With r2SCAN+rVV10, we obtain for a neutral Hg vacancy in Ca2HgSn (Fm-3m, no. 225) a change of the net moment by a vacancy of 0.00 μB.
Calculations on TiAg6Al2 (I4/mmm, no. 139) with DFT (r2SCAN) yield a net magnetic moment of 0.00 μB per atom.
With r2SCAN+rVV10, we obtain for CsPd2Ti4Te8 (R-3m, no. 166) a net magnetic moment of 0.00 μB per atom.
Calculations on Ba4C26F5 (P-6, no. 174) with DFT (r2SCAN) yield a volume of 12.0 Å³ per atom.